Calculated properties

RPBE on rescaled r2SCAN geometries run on Mo [Im-3m], O-P pair (interstitial O and P on Mo's site), 108-site supercell (remark: not checked against measurements; the interaction reaches far, so further shells and periodic images may matter) finished: binding energy of the lowest-energy configuration found (positive = attractive) = 0.746 eV
PBEsol on HSE06 geometries run on Si₃N₄ on polar Al₀.₂₅Ga₀.₇₅N surfaces, Si dangling bond (backed by three N) (charge -1; 5.2 Å into the amorphous Si3N4 from the interface at the N face (000-1) of Al0.25Ga0.75N; nearest its centre are Si at 0.0 Å, N at 1.8 Å and N at 1.8 Å) in a stack (remark: atoms' shifts narrowly missed their lab check; one small model of the interface) finished: defect-induced initial-state N 1s core-level shift for one atom 2.9 Å from the defect center = -0.66 eV, defect-induced initial-state N 1s core-level shift for one atom 3.0 Å from the defect center = -0.45 eV, average initial-state Si 2p BE shift due to the defect for 2 atoms 3.1 Å from its center = -0.50 eV, defect-induced initial-state N 1s core-level shift for one atom 3.2 Å from the defect center = -0.51 eV, defect-induced initial-state Si 2p core-level shift for one atom 3.3 Å from the defect center = -0.78 eV, defect-induced initial-state N 1s core-level shift for one atom 3.5 Å from the defect center = -0.41 eV
RPBE at r2SCAN's lattice run on rock-salt magnesium monoxide, point defect C_O, charge +4, C3v symmetry, local vibrational mode: the highest of 2 (remark: its lab check passed, but had no case like this) finished: mode frequency (harmonic) = 929 cm^-1
binary-encounter-Bethe (BEB) theory on G0W0 levels//ωB97X-D3(BJ) run on gaseous WF4Cl, name: chlorotetrafluorotungsten (remark: not checked against measurements) finished: electron-impact TICS at 10 eV = 0.0390 Å², electron-impact TICS at 12 eV = 0.142 Å², electron-impact TICS at 15 eV = 0.526 Å², electron-impact TICS at 20 eV = 2.52 Å², electron-impact TICS at 30 eV = 6.23 Å², electron-impact TICS at 50 eV = 9.94 Å²
DFT (r2SCAN) run on amorphous Ga-Zn oxide (Ga:Zn = 2:1), O atom (bonded to 2 Ga and 2 Zn at 1.83 to 2.25 Å), defect-free, quenched sample 7 (remark: such values missed their lab check; a learned potential made the glass) finished: ¹⁷O C_Q = 3.59 MHz, ηQ = 0.71
harmonic transition-state theory on rev-vdW-DF2 run on the reaction SiCl4* → SiCl3* + Cl* on Si-terminated Mo3Si(110) precovered with 11.8 N per nm², 1.35 nm² cell (remark: this method missed its lab check on clean surfaces' barriers; the layer has a lower arrangement that the search missed; the surface itself rearranges; counts from the reactant's rearranged layer; may include a further rebuilding of the surface) finished: common logarithm of the reaction probability per surface collision from the gas phase at 300 °C, layer blocking not included = -3.1
B3LYP-D4/C-PCM run on aqueous Ge-Si scission with HF as the etching species (Ge(SiH₃)(OH)F-SiH₃ cluster for SiGe), 3 added explicit waters, c(etchant) = 1 mol/L, along the associative path (remark: this method missed its lab check; ωB97M-V's barriers for Ge and SiGe are far above those from measured etch rates) finished: Gibbs free energy rise ΔG (25 °C, between the two barrier-defining points of ωB97M-V) = 174.5 kJ/mol
r2SCAN+rVV10 run on lone Ag ad-atom on Au(100) finished: nearest-neighbor Au distance at the saddle point of the minimum-barrier hop = 2.63 angstrom, hTS of the easiest hop (zero at the clean surface's outermost atom) = 2.07 angstrom, Bader charge at the saddle point of the lowest-barrier hop = 0.26 e, adatom local spin magnetic moment, magnitude, by Hirshfeld analysis at the saddle of the minimum-barrier hop = 0.00 Bohr magnetons